Formula	Space group	Theory	Result	expt.
Ba2MnReO6	#225	r²SCAN	maximum atomic magnetic moment μ_max 4.11 μB; absolute DOS spin polarization at EF 100 %	-
UO2(OH)2·H2O	Ima2	r2SCAN+rVV10	heat of formation -1.92 eV per atom	UO3(H2O)2 (phase not stated): formation enthalpy = -446.2 kcal/mol (298 K)
KAgF3	I4/mcm	r²SCAN	crystallographic density Dx 4.20 g/cm^3; signed distance to the hull of all other phases (positive above) 6 meV per atom; E_coh per atom 3.31 eV per atom; density of states at the Fermi energy 0.23 per eV per atom	-
double perovskite La2NiPtO6	-	r2SCAN+U	maximum atomic magnetic moment μ_max 1.67 μB; saturation magnetic polarisation Js 0.00 T; E(lowest non-FM order) − E(FM) -5 meV per magnetic atom	-
HB3O5	#4	r²SCAN	magnetic moment per atom 0.00 Bohr magnetons per atom	-
BaPN2I	#20	r2SCAN+rVV10	computed electronic band gap 2.04 eV	-
A-site-ordered perovskite NaCu3V4O12	-	r²SCAN	heat of formation -2.03 eV per atom	-
lithium manganese dioxide (LiMnO2)	#15	r²SCAN	crystallographic density Dx 4.27 g/cm^3; signed distance to the hull of all other phases (positive above) 35 meV per atom; E_coh per atom 4.78 eV per atom	LiMnO2 (orthorhombic, Pmmn): density = 4.2 g/cm³
NaLiBa2F6	#127	r²SCAN	heat of formation -3.71 eV per atom	-
Tl3W2Cl9	#160	r2SCAN+rVV10	average volume per atom 25.1 Å^3/atom	-
CoPd3	#194	r²SCAN	magnetic moment per atom 0.81 Bohr magnetons per atom	CoPd3 (phase not stated): saturation moment per atom = 0.85 μB (extrapolated to 0 K and infinite field, magnetic induction)
TlTaF6	Fm-3m	r²SCAN	crystallographic density Dx 3.95 g/cm^3; E_coh per atom 5.09 eV per atom	-
SrLaTcN4	#62	r2SCAN+rVV10	crystallographic density Dx 5.78 g/cm^3; signed distance to the hull of all other phases (positive above) 8 meV per atom; E_coh per atom 5.68 eV per atom	-
MnNi4H4	#87	r²SCAN	magnetic moment per atom 0.47 Bohr magnetons per atom	-
Na2AgBr3	P4/nmm	optB86b-vdW	magnetic moment per atom 0.00 Bohr magnetons per atom	-
h-MnScO3	-	r²SCAN	computed electronic band gap 1.00 eV	-